Computed values

EAM (force field) gives the (110) surface of Ti4Fe5Al (space group P4/mmm) (8.2 Å film) a surface energy of 1.68 J m⁻².

HSE06 gives the (1 0 0) tetragonal H2 Sr2 Te1 surface (space group I4/mmm, No. 139) (6.2 Å thick film) (remark: doubtful: the run may have ended in a false, metastable or unconverged electronic or spin state) an electron affinity of 3.23 eV.

HSE06 predicts that a neutral H interstitial in Cu4Al3 (space group R-3) (28-atom cell, Al-rich) (remark: doubtful: it includes the strain energy of another functional's geometry) has a defect formation enthalpy ΔHf of 1.44 eV.

HSE06 gives triclinic O8 Pb5 Sn1 (space group P-1, No. 2) (remark: doubtful: it includes the strain energy of another functional's geometry) a ΔEf of -1.15 eV atom⁻¹.

HISS gives the (101) surface of Ti4Ru5Ge (space group P4/mmm) (9.0 Å film) an electronic density of states near the Fermi level (within about 0.2 eV) of 0.222 states/eV per atom.

TASK predicts that Cu substituting for Ta in M-type GdTaO4 (space group C2/c) (1 in 4) has a total spin magnetic moment of the cell of 28 Bohr magnetons and a highest spin moment of any atom of 6.747 Bohr magnetons.

r²SCAN predicts that the (1 1 0) cubic Fr2 Se1 surface (space group Fm-3m, No. 225) (11.9 Å thick film) has an electron affinity of 1.49 eV.

PBEsol+DMFT gives the (1 0 0) tetragonal Er1 Mn2 Si2 surface (space group I4/mmm, No. 139) (5.7 Å thick film) a maximum PM-phase persistent d-shell moment of 2.796 Bohr magnetons and a maximum instantaneous local moment of a d shell of 3.108 Bohr magnetons.